First-principles data

Calculations on Bi substituting for Si (next to 1 Ir, 7 Nb and 1 Si) in Nb2IrSi2 (C2/m) (1 in 12) with SCAN+rVV10 yield a density of states within about 0.4 eV of the Fermi level of 0.463 states/eV per atom.
With WC, we obtain for CdZn7Cs2P2As4 (Fmm2) a density of states within about 0.4 eV of the Fermi level of 0.093 states/eV per atom.
Calculations on Ag_Au in Au2RhSr8 (C2/m) (1-in-6 replacement) with DFT-PBEsol yield a density of states within about 0.4 eV of the Fermi level of 0.691 states/eV per atom.
With r2SCAN+D3(BJ), we obtain for Nb_Ta in TaZrHfSe6 (P3m1) (1-in-4 replacement) a density of states within about 0.4 eV of the Fermi level of 0.272 states/eV per atom.
With DFT-r2SCAN, we obtain for Co2Fe3Mn9Ge2 (Pm) (remark: doubtful) a density of states within about 0.4 eV of the Fermi level of 0.667 states/eV per atom, a spin polarisation near the Fermi level of 23.44 %, a largest spin moment on one atom of 3.489 μB and an energy of mixing from Fe6CoGe and Mn6CoGe in the R-3m structure of -33.14 meV/atom.
Calculations on Cu_Pt in SnPt2 (I4/mmm) (1-in-16 replacement) with DFT-HSE06 yield a density of states within about 0.4 eV of the Fermi level of 0.276 states/eV per atom.
Calculations on C_i⁰ in W3Ge (Pm-3n) (calculated in a cell of 32 atoms) with DFT-HSE06 yield a density of states within about 0.4 eV of the Fermi level of 0.385 states/eV per atom.
Calculations on SrPtAl6 (P4/mmm) with r2SCAN+SOC (remark: doubtful) yield a density of states within about 0.4 eV of the Fermi level of 0.260 states/eV per atom.